Calculated properties

* Lu2NI2F (space group P-4m2): r²SCAN+rVV10 net magnetic moment 0.00 μB per atom
* crystal of CuI grown at anion share 0.8 and a temperature of 200 °C, with lithium doping of 10^15 per cm³: HSE (33% exact exchange) defect energies in mass action (remark: an upper limit) log10 of the compensating charge per cm³ 12
* monoclinic dihafnium selenide (Hf2Se) (space group C2/m): r²SCAN+rVV10 density 11.16 g/cm³, energy above competing phases 149 meV/atom, cohesive energy 6.17 eV/atom, states at Fermi level 0.42 per eV per atom
* trigonal lead bromoiodide (PbIBr) (space group P-3m1): HSE06 theoretical band gap 3.15 eV
* trigonal Ba2Ir (space group P-3m1): PBE formation energy -0.10 eV per atom
* wurtzite zinc monosulfide (space group P63mc), neutral point defect V_{Zn}: r2SCAN change of the net moment by a vacancy 1.23 μB
* tetragonal calcium dioxide (CaO2) (space group I4/mmm), (001) surface plane: r²SCAN+rVV10 surface energy 0.36 J/m²
* tetragonal CuTcO4 (space group I-4): r²SCAN+rVV10 theoretical least direct gap 1.03 eV